Compound; Symmetry; Theory; Result
MgIrGe (101); Pnma, No. 62; PET-MAD; "adsorption energy of whole CH4 by a learned potential, which relaxed the structures -0.27 eV; energy of CH4's fragments side by side by a learned potential, which relaxed the structures 0.01 eV"
Rb2PtH6; P-3m1, No. 164; hybrid DFT (HSE06); theoretical least direct gap 4.81 eV